We ran GGA-PBE on RuIn3 (P4_2/mnm) and found that its magnetic moment per atom is 0.0 μB per atom.
When CaY2O4 (Cmcm) is calculated with r²SCAN, the magnetic moment per atom is 0.0 μB per atom.
We ran r²SCAN on MnAuSb (F-43m) and found that its magnetic moment per atom is 0.0 μB per atom.
When Ce3Si (Pm-3m) is calculated with GGA-PBE, the magnetic moment per atom is 0.5 μB per atom.